triclinic BaBiSe3 [P-1, triclinic], neutral missing selenium atom (VSe) (4-fold site), 30-atom supercell, elemental reference states by PET-OMat-S (machine-learned potential) → E_f 0.63 eV
Ba2CN2I2 [C2/m], (010) surface, 11.9 Å film by r²SCAN+SOC → electron affinity (EA) 1.43 eV
L12 Ni3Ge, antimony at the nickel position (SbNi), substitution level 1/24 by DFT (LDA) (remark: doubtful: the average over energy may be far from the value at the Fermi level itself, and can even change the other way) → DOS within ~0.4 eV of EF 0.640 states/eV per atom
rhombohedral Ir2PdNi [R-3m, rhombohedral] by MACE-MPA-0 (machine-learned potential) → lowest zone-center optical phonon frequency (negative if imaginary) 68.03 cm⁻¹
(1 0 0) tetragonal Cs3H2F surface [I4/mmm, tetragonal], 10.8 Å slab by DFT (LDA) → IP 2.98 eV
(11-20) rhombohedral CaRhSb2 surface [R3m, rhombohedral], 8.5 Å slab by DFT (r2SCAN) → γ_surf 0.74 J/m²
RhCoPt2 [R-3m], (11-20) surface, 8.1 Å film by hybrid DFT (HSE06) (remark: doubtful: it includes the strain energy of another functional's geometry) → γ_surf 2.00 J/m²
orthorhombic La7Pt2Te2 [Imm2, orthorhombic] by DFT (r2SCAN) → DOS within ~0.4 eV of EF 1.024 states/eV per atom